DFT results

[EAM (force field)] CoNi7 [Cmmm]: GH = 82.95 GPa, Young's modulus (Voigt–Reuss–Hill average) = 215.7 GPa, highest Gamma-point phonon wavenumber of the calculated cell = 321.0 cm-1, polycrystalline Poisson's ratio ν (Hill average) = 0.300, polycrystalline longitudinal sound velocity = 5.706 km/s, aggregate shear-wave velocity VS = 3.049 km/s
[DFT-PBEsol] Hg5S3Te2 [Imm2]: GH = 14.89 GPa, Young's modulus (Voigt–Reuss–Hill average) = 40.65 GPa, polycrystalline Poisson's ratio ν (Hill average) = 0.365, polycrystalline longitudinal sound velocity = 2.987 km/s, aggregate shear-wave velocity VS = 1.377 km/s, Debye temperature from elastic constants = 151.0 K
[PET-OMat-S (machine-learned potential)] Ca2InRh3 [R-3m]: GH = 39.02 GPa, Young's modulus (Voigt–Reuss–Hill average) = 103.3 GPa, elastic stiffness coefficient c11 = 153.7 GPa, elastic stiffness coefficient c12 = 66.09 GPa, elastic stiffness coefficient c13 = 65.94 GPa, elastic stiffness coefficient c33 = 176.2 GPa
[PET-OMAD-S (machine-learned potential)] Ag2BeGeS4 [I-4]: GH = 22.92 GPa, Young's modulus (Voigt–Reuss–Hill average) = 62.16 GPa, elastic stiffness coefficient c11 = 98.70 GPa, elastic stiffness coefficient c12 = 65.71 GPa, elastic stiffness coefficient c13 = 60.37 GPa, elastic stiffness coefficient c33 = 82.07 GPa
[MACE-MPA-0 (machine-learned potential)] CaIrPtSi2 [I-4m2]: GH = 42.24 GPa, Young's modulus (Voigt–Reuss–Hill average) = 112.6 GPa, elastic stiffness coefficient c11 = 181.8 GPa, elastic stiffness coefficient c12 = 56.47 GPa, elastic stiffness coefficient c13 = 87.38 GPa, elastic stiffness coefficient c33 = 188.8 GPa
[PET-MAD-S 1.6 (machine-learned potential)] Si2Ta2Ti [P4/mbm]: GH = 127.6 GPa, Young's modulus (Voigt–Reuss–Hill average) = 305.8 GPa, elastic stiffness coefficient c11 = 337.8 GPa, elastic stiffness coefficient c12 = 82.78 GPa, elastic stiffness coefficient c13 = 86.69 GPa, elastic stiffness coefficient c33 = 335.1 GPa
[DFT (r2SCAN)] SrCaTe2 [R-3m]: GH = 24.12 GPa, Young's modulus (Voigt–Reuss–Hill average) = 59.56 GPa, elastic stiffness coefficient c11 = 67.45 GPa, elastic stiffness coefficient c12 = 19.31 GPa, elastic stiffness coefficient c13 = 25.18 GPa
[PET-OMat-S (machine-learned potential)] Cu2PbTe4Zn [I-42m]: GH = 14.28 GPa, Young's modulus (Voigt–Reuss–Hill average) = 38.59 GPa, elastic stiffness coefficient c11 = 55.70 GPa, elastic stiffness coefficient c12 = 37.34 GPa, elastic stiffness coefficient c13 = 37.42 GPa, elastic stiffness coefficient c33 = 53.94 GPa
[PET-OMat-S+D3(BJ) (machine-learned potential)] AsIn3Te4Zn [P1]: GH = 17.82 GPa, Young's modulus (Voigt–Reuss–Hill average) = 45.12 GPa, polycrystalline Poisson's ratio ν (Hill average) = 0.266, polycrystalline longitudinal sound velocity = 3.119 km/s, aggregate shear-wave velocity VS = 1.760 km/s, Debye temperature from elastic constants = 183.7 K
[DFT-PBEsol] AgAl2CuTe4 [I-4]: GH = 21.24 GPa, Young's modulus (Voigt–Reuss–Hill average) = 56.32 GPa, highest Gamma-point phonon wavenumber of the calculated cell = 317.1 cm-1, mixing energy relative to AgAlTe2 and CuAlTe2 in the I-42d structure = 4.805 meV/atom, polycrystalline Poisson's ratio ν (Hill average) = 0.326, polycrystalline longitudinal sound velocity = 3.906 km/s
[PET-OMAD-S (machine-learned potential)] AlAuZr [P-6m2]: GH = 58.41 GPa, Young's modulus (Voigt–Reuss–Hill average) = 151.5 GPa, elastic stiffness coefficient c11 = 225.5 GPa, elastic stiffness coefficient c12 = 101.2 GPa, elastic stiffness coefficient c13 = 94.30 GPa, elastic stiffness coefficient c33 = 133.8 GPa
[PET-OMAD-S (machine-learned potential)] BIn2P3 [I-4m2]: GH = 37.19 GPa, Young's modulus (Voigt–Reuss–Hill average) = 97.42 GPa, elastic stiffness coefficient c11 = 138.7 GPa, elastic stiffness coefficient c12 = 42.99 GPa, elastic stiffness coefficient c13 = 64.37 GPa, elastic stiffness coefficient c33 = 151.7 GPa
[PET-OMAD-S (machine-learned potential)] Sr3NBi [Pm-3m]: GH = 42.71 GPa, Young's modulus (Voigt–Reuss–Hill average) = 99.27 GPa, elastic stiffness coefficient c11 = 108.0 GPa, elastic stiffness coefficient c12 = 19.50 GPa, elastic stiffness coefficient c44 = 41.72 GPa, polycrystalline Poisson's ratio ν (Hill average) = 0.162
[SevenNet-0 (machine-learned potential)] C4Mo2TiW [Pmm2]: GH = 133.5 GPa, Young's modulus (Voigt–Reuss–Hill average) = 351.4 GPa, polycrystalline Poisson's ratio ν (Hill average) = 0.316, polycrystalline longitudinal sound velocity = 7.317 km/s, aggregate shear-wave velocity VS = 3.793 km/s, Debye temperature from elastic constants = 576.3 K
[DFT (LDA)] Bi2GeTe4 [R3m]: GH = 16.81 GPa, Young's modulus (Voigt–Reuss–Hill average) = 43.51 GPa, elastic stiffness coefficient c11 = 71.06 GPa, elastic stiffness coefficient c12 = 23.71 GPa, elastic stiffness coefficient c13 = 21.09 GPa
[DFT-PBEsol] AgSbSi [R3m]: GH = 17.84 GPa, Young's modulus (Voigt–Reuss–Hill average) = 47.63 GPa, elastic stiffness coefficient c11 = 73.83 GPa, elastic stiffness coefficient c12 = 17.32 GPa, elastic stiffness coefficient c13 = 24.69 GPa
[DFT-PBEsol] InS4TeTl [I-4]: GH = 12.25 GPa, Young's modulus (Voigt–Reuss–Hill average) = 30.11 GPa, highest Gamma-point phonon wavenumber of the calculated cell = 330.5 cm-1, mixing energy relative to In2TeS4 and Tl2TeS4 in the I4/m structure = 1.220 meV/atom, polycrystalline Poisson's ratio ν (Hill average) = 0.229, polycrystalline longitudinal sound velocity = 2.576 km/s
[EAM (force field)] Al2CuPdTa2 [C2/m] (remark: doubtful: it relaxed to a cell whose proportions differ from the given one's by over 8%): GH = 37.49 GPa, Young's modulus (Voigt–Reuss–Hill average) = 103.0 GPa, polycrystalline Poisson's ratio ν (Hill average) = 0.373, polycrystalline longitudinal sound velocity = 4.287 km/s, aggregate shear-wave velocity VS = 1.928 km/s, Debye temperature from elastic constants = 256.5 K
[PET-OMAD-S (machine-learned potential)] Mg2Pt4Pd2B [I4/mmm]: GH = 57.90 GPa, Young's modulus (Voigt–Reuss–Hill average) = 156.0 GPa, elastic stiffness coefficient c11 = 270.4 GPa, elastic stiffness coefficient c12 = 138.9 GPa, elastic stiffness coefficient c13 = 118.7 GPa, elastic stiffness coefficient c33 = 244.6 GPa
[PET-MAD-S 1.6 (machine-learned potential)] CaRa3Se3Sr2Te3 [Cm]: GH = 17.88 GPa, Young's modulus (Voigt–Reuss–Hill average) = 45.74 GPa, highest Gamma-point phonon wavenumber of the calculated cell = 158.8 cm-1, mixing energy relative to RaSrSeTe and RaCaSeTe in the R3m structure = 1.805 meV/atom, polycrystalline Poisson's ratio ν (Hill average) = 0.279, polycrystalline longitudinal sound velocity = 3.246 km/s
[MACE-MPA-0 (machine-learned potential)] Sb3Sc4Se [Cmmm]: GH = 42.16 GPa, Young's modulus (Voigt–Reuss–Hill average) = 103.5 GPa, polycrystalline Poisson's ratio ν (Hill average) = 0.227, polycrystalline longitudinal sound velocity = 4.744 km/s, aggregate shear-wave velocity VS = 2.818 km/s, Debye temperature from elastic constants = 320.3 K
[SevenNet-l3i5 (machine-learned potential)] CdNa2SeSiTe3 [Cm]: GH = 6.38 GPa, Young's modulus (Voigt–Reuss–Hill average) = 16.97 GPa, polycrystalline Poisson's ratio ν (Hill average) = 0.330, polycrystalline longitudinal sound velocity = 2.447 km/s, aggregate shear-wave velocity VS = 1.233 km/s, Debye temperature from elastic constants = 129.6 K
[SevenNet-l3i5+D3(BJ) (machine-learned potential)] BaTiTa2O8 [C2/m]: GH = 25.22 GPa, Young's modulus (Voigt–Reuss–Hill average) = 62.09 GPa, polycrystalline Poisson's ratio ν (Hill average) = 0.231, polycrystalline longitudinal sound velocity = 3.587 km/s, aggregate shear-wave velocity VS = 2.122 km/s, Debye temperature from elastic constants = 273.9 K
[PET-OMat-S (machine-learned potential)] Cu2GaO4Sc [P-3m1]: GH = 42.96 GPa, Young's modulus (Voigt–Reuss–Hill average) = 116.9 GPa, elastic stiffness coefficient c11 = 195.6 GPa, elastic stiffness coefficient c12 = 76.41 GPa, elastic stiffness coefficient c13 = 96.80 GPa, elastic stiffness coefficient c33 = 393.0 GPa
[PBE0] Mg3O2Se [Cc]: GH = 28.10 GPa, Young's modulus (Voigt–Reuss–Hill average) = 76.03 GPa, highest Gamma-point phonon wavenumber of the calculated cell = 545.6 cm-1, polycrystalline Poisson's ratio ν (Hill average) = 0.353, polycrystalline longitudinal sound velocity = 6.114 km/s, aggregate shear-wave velocity VS = 2.914 km/s
[PET-OMAD-S (machine-learned potential)] AlCsSSe [Ama2]: GH = 6.72 GPa, Young's modulus (Voigt–Reuss–Hill average) = 17.37 GPa, highest Gamma-point phonon wavenumber of the calculated cell = 490.9 cm-1, mixing energy relative to CsAlS2 and CsAlSe2 in the Ama2 structure = -7.306 meV/atom, polycrystalline Poisson's ratio ν (Hill average) = 0.293, polycrystalline longitudinal sound velocity = 2.665 km/s
[PET-OMAD-S+D3(BJ) (machine-learned potential)] Ga5InSSe5 [Cm]: GH = 22.76 GPa, Young's modulus (Voigt–Reuss–Hill average) = 56.98 GPa, polycrystalline Poisson's ratio ν (Hill average) = 0.252
[MACE-MPA-0 (machine-learned potential)] IrTi [Cmmm]: GH = 64.20 GPa, Young's modulus (Voigt–Reuss–Hill average) = 175.4 GPa, polycrystalline Poisson's ratio ν (Hill average) = 0.366, polycrystalline longitudinal sound velocity = 4.773 km/s, aggregate shear-wave velocity VS = 2.193 km/s, Debye temperature from elastic constants = 298.8 K
[DFT-PBEsol] Si13Sn [R3m]: GH = 50.29 GPa, Young's modulus (Voigt–Reuss–Hill average) = 126.5 GPa, elastic stiffness coefficient c11 = 156.3 GPa, elastic stiffness coefficient c12 = 55.76 GPa, elastic stiffness coefficient c13 = 45.15 GPa, elastic stiffness coefficient c33 = 176.8 GPa
[PET-MAD-S 1.6 (machine-learned potential)] Al6BAs7 [R3m]: GH = 42.80 GPa, Young's modulus (Voigt–Reuss–Hill average) = 107.4 GPa, elastic stiffness coefficient c11 = 132.6 GPa, elastic stiffness coefficient c12 = 43.61 GPa, elastic stiffness coefficient c13 = 36.65 GPa, elastic stiffness coefficient c33 = 158.7 GPa
[MACE-MPA-0 (machine-learned potential)] K2O5SSe [P1]: GH = 5.57 GPa, Young's modulus (Voigt–Reuss–Hill average) = 14.51 GPa, polycrystalline Poisson's ratio ν (Hill average) = 0.303, polycrystalline longitudinal sound velocity = 2.893 km/s, aggregate shear-wave velocity VS = 1.539 km/s, Debye temperature from elastic constants = 185.2 K
[DFT-PBEsol] ordered Hg0.4Cd0.6S0.8Se0.2 [R3m]: GH = 16.16 GPa, Young's modulus (Voigt–Reuss–Hill average) = 44.39 GPa, elastic stiffness coefficient c11 = 81.57 GPa, elastic stiffness coefficient c12 = 50.59 GPa, elastic stiffness coefficient c13 = 43.02 GPa, elastic stiffness coefficient c33 = 90.99 GPa